Simulation summary

At the r2SCAN level, tetragonal RbNa₂Ba₂H₅Br₂ (#139) shows a density of 3.58 g/cm³, an energy above competing phases of 37 meV/atom and a cohesive energy of 2.75 eV/atom. At the r2SCAN+rVV10 level, trigonal CsSn₉Se₁₂S₆ (#164) shows an energy of formation of -0.51 eV/atom. At the r2SCAN level, tetragonal tungsten bronze K₃W₅O₁₅ shows a volume of 12.8 Å³/atom. At the r2SCAN level, a triclinic NaLi₄Mg₄Zn₅BeAl₅Te₂₀(010) slab (#1) shows a surface energy of 0.37 J/m2. According to r2SCAN+rVV10, Ti4V4Re2O25 (P-1) has a density of 3.65 g/cm³, an energy above competing phases of 58 meV/atom and a cohesive energy of 6.14 eV/atom. According to PBEsol, a Heusler Fe₂TiSi(110) slab (spin-paired calculation) has a work function of 4.52 eV. According to r2SCAN, hexagonal Sc₂Hf₃B₂C₄ (#194) has a volume of 11.9 Å³/atom. At the r2SCAN level, tetragonal Rb₂Sr₂GeNb₂O₁₀ (#107) shows a net moment of 0.00 μB/atom.